Simulation summary

Q: What does DFT-r2SCAN give for SrNiGe2 (Cmcm) (-2.4% biaxial strain in the (010) plane)?
A: The longest distance from Ge to its first shell of neighbours is 2.525 Å and the strain normal to the (010) plane is 2.161 %.

Q: What does MACE-MPA-0 (machine-learned potential) give for intermetallic Nb8Pd (Fmmm)?
A: The energy of formation is -0.06 eV/atom.

Q: What does HSE06+BSE give for CdSO4 (C2/c)?
A: The binding energy of the lowest direct exciton is 1.035 eV, the reflectance at 589 nm is 7.256 % and the refractive index at 589 nm is 1.737.

Q: What does DFT-r2SCAN give for intermetallic Pt5Cu2Ni (R-3m)?
A: The net moment is 0.25 μB/atom.